DFT results

## hexagonal InSrZn (space group P-6m2, No. 187)
r2SCAN results
net spin moment: 0.00 μB per atom

## hexagonal N2WZn (space group P63mc, No. 186)
r2SCAN results
net spin moment: 0.00 μB per atom

## orthorhombic Hg2PtSe2 (space group Pbam, No. 55)
r2SCAN+rVV10 results
net spin moment: 0.00 μB per atom

## orthorhombic nickel(IV) oxide (space group Pnma, No. 62)
r2SCAN results
net spin moment: 0.00 μB per atom

## Ac2AlMoO6 (space group Fm-3m)
r2SCAN results
net spin moment: 0.00 μB per atom

## rhombohedral Cl4MnRb (space group R-3, No. 148)
HSE06 results
net spin moment: 0.67 μB per atom

## tetragonal LaSn (space group P4/mmm, No. 123)
PBE results
net spin moment: 0.00 μB per atom

## 2H-molybdenum(IV) telluride
rev-vdW-DF2 results
net spin moment: 0.00 μB per atom